| Crystal | System | Functional | Remark | net Cu growth per cycle at 100 °C [atoms/nm²] |
|---|---|---|---|---|
| thermal Cu(hfac)(cod)/H2 ALD process for Cu on Cu(111) | doses: 10 Pa for 2 s then 100 Pa for 10 s, with 5 s purges, cod: 1,5-cyclooctadiene, hfac: hexafluoroacetylacetonate | a mean-field microkinetic model on optB88-vdW//rev-vdW-DF2 (worse than guessing on published processes) | this model missed its lab check; the precursor already loosens a ligand as it lands; the model has no sink for the precursor's carbon, so any that stays limits growth; self-limited growth | 0.20 |